Calculated properties

According to HSE06+D3(BJ)//r2SCAN+rVV10, a 2-atom Au cluster on α-cristobalite SiO2(101) at 4.9 F nm⁻² (lowest-energy structure found, unreacted with the surface) (remark: the same calculation in r2SCAN+rVV10 missed its lab check) has a binding energy per atom against isolated adatoms (positive if bound) of 1.10 eV, an energy to detach one atom as an isolated adatom of 2.20 eV and a binding energy per atom against free atoms (positive if bound) of 1.35 eV.